Computed values

rev-vdW-DF2//PBE0-D3(BJ) predicts that the gas-phase reaction Al(CH3CH(CH2)CH3)2(EtCp) → Al(CH3CH(CH2)CH3)2 + EtCp (remark: not checked against measurements) has a Δ$_r$H(298 K) of 308.5 kJ mol⁻¹.
RPBE gives a 4-atom Ag cluster on Ru(0001), with a full layer of H in fcc hollows (most stable structure located, not reacted with the substrate) (remark: the same calculation in r2SCAN+rVV10 missed its lab check) a binding energy per atom relative to isolated adatoms (positive = bound) of 0.37 eV, a detachment energy of one atom to an isolated adatom of 0.58 eV, a formation energy per atom relative to the bulk metal of 0.53 eV, a cluster binding energy per atom with respect to atoms in vacuum (> 0 if bound) of 1.48 eV and an energy to split into supported clusters of 2 and 2 atoms of 1.22 eV.